Calculated properties

LDA run on NbN [Cm] finished: average DOS within approximately ±0.2 eV of the Fermi level = 0.378 states/eV per atom, average Fermi velocity = 2.701 10⁵ m/s
r2SCAN run on orthorhombic BiPd3 [Pmmn], in the unit cell of Pd3Sn finished: average DOS within approximately ±0.2 eV of the Fermi level = 0.512 states/eV per atom
AM05 run on tetragonal Al3Co [P4/mmm] finished: average DOS within approximately ±0.2 eV of the Fermi level = 0.468 states/eV per atom, average Fermi velocity = 5.634 10⁵ m/s
LDA (VWN) run on B20 GeRh (remark: doubtful: the average over energy may be far from the value at the Fermi level itself, and can even change the other way) finished: average DOS within approximately ±0.2 eV of the Fermi level = 0.265 states/eV per atom
LDA run on antiperovskite La3InO [Pm-3m], +0.75% uniaxial strain along [110] finished: average DOS within approximately ±0.2 eV of the Fermi level = 0.658 states/eV per atom
PBEsol run on B1 InP, (110) in-plane biaxial strain of -0.5% finished: average DOS within approximately ±0.2 eV of the Fermi level = 0.526 states/eV per atom, average Fermi velocity = 7.509 10⁵ m/s, ΔE vs. the undeformed cell = 0.513 meV atom⁻¹, ⟨σ_∥⟩ (tension positive) = -0.815 GPa
PBEsol run on orthorhombic AuCa2 [Cmce], +0.5% uniaxial strain parallel to [100] finished: average DOS within approximately ±0.2 eV of the Fermi level = 0.788 states/eV per atom, ΔE vs. the undeformed cell = -0.022 meV atom⁻¹, uniaxial tensile stress (negative in compression) = 0.086 GPa
LDA run on Ni2CuAl5 [Pm] finished: average DOS within approximately ±0.2 eV of the Fermi level = 0.360 states/eV per atom